First-principles data

When Lu (P63/mmc) is measured, the resistivity is 56 μΩ cm. We ran r²SCAN on hexagonal Lu (P6<sub>3</sub>/mmc) and found that its ρ(300 K) is 51.3 μΩ cm.
When orthorhombic ordered PtGe<sub>0.5</sub>Si<sub>0.5</sub> (Pmm2) (same cell size and shape as Ni<sub>2</sub>GeSi) is calculated with GGA-PBEsol, the ρ(300 K) is 6.3 μΩ cm.
When TiN (Fm-3m) is measured, the resistivity is 25 μΩ cm (bulk). When rock-salt TiN is calculated with r²SCAN, the ρ(300 K) is 16.9 μΩ cm.
We ran r²SCAN on trigonal barium silicide (BaSi<sub>2</sub>) (P-3m1) (same cell size and shape as CaSi<sub>2</sub>) and found that its ρ(300 K) is 23.3 μΩ cm.
We ran r²SCAN on rock-salt YS (Fm-3m) (+1.6% biaxial strain in the (001) plane) and found that its ρ(300 K) is 34.0 μΩ cm.
In experiments on unstrained Ir (Fm-3m), the resistivity is 5.3 μΩ cm (293 K). We ran r²SCAN on face-centered cubic Ir (shear strain of +4.5% between the [001] and [110] directions) and found that its ρ(300 K) is 5.1 μΩ cm.
When A15 V<sub>3</sub>Ir is calculated with GGA-PBEsol, the ρ(300 K) is 23.9 μΩ cm.
In the lab, unstrained Zn (P63/mmc) shows a resistivity of 5.916 μΩ cm (298 K, near room temperature). When hcp Zn (P6<sub>3</sub>/mmc) ((0001) biaxial strain, ε<sub>∥</sub> = +2.4%, ε<sub>⊥</sub> = 0) is calculated with r²SCAN, the ρ(300 K) is 8.3 μΩ cm.
When fluorite-type ScH2 (Fm-3m) is calculated with GGA-PBEsol, the ρ(300 K) is 11.1 μΩ cm.
When Ti2CAl (P63/mmc) is measured, the resistivity is 36 μΩ cm (211 MAX phase, 300 K). We ran GGA-PBEsol on Ti<sub>2</sub>CAl MAX phase (P6<sub>3</sub>/mmc) and found that its ρ(300 K) is 11.3 μΩ cm.
Experiment gives Pt (Fm-3m) a resistivity of 9.8 μΩ cm (annealed). When fcc Pt is calculated with r²SCAN, the ρ(300 K) is 10.5 μΩ cm.
Measurements on Rb (Im-3m) find a resistivity of 13.1 μΩ cm (bcc, 298 K). We ran GGA-PBEsol on cubic Rb (Im-3m) and found that its ρ(300 K) is 14.0 μΩ cm.
As measured, Cu (Fm-3m) has a resistivity of 1.72 μΩ cm (fcc, 293 K). We ran r²SCAN on fcc Cu and found that its ρ(300 K) is 1.7 μΩ cm.
We ran GGA-PBEsol on hexagonal SrGa<sub>2</sub> intermetallic (P6/mmm) and found that its ρ(300 K) is 30.5 μΩ cm.
Experiment gives unstrained LaS (cubic, Fm-3m) a resistivity of 25 μΩ cm. We ran r²SCAN on rock-salt LaS (Fm-3m) (-1% biaxial strain in the (001) plane) and found that its ρ(300 K) is 17.0 μΩ cm.
Experiment gives Zr (P63/mmc) a resistivity of 41 μΩ cm (293 K, soft). When α-Zr is calculated with GGA-PBEsol, the ρ(300 K) is 50.1 μΩ cm.